DFT results

Compound  Case  Functional  Remark  E<sub>ad</sub> (negative values indicate attraction to the surface) [eV]
H2O adsorbed on α-quartz SiO2(0001) with 9.7 geminal silanols per nm²  coverage 0.70 per nm², intact  rev-vdW-DF2//r2SCAN+rVV10  the same calculation in r2SCAN+rVV10 missed its lab check  -0.51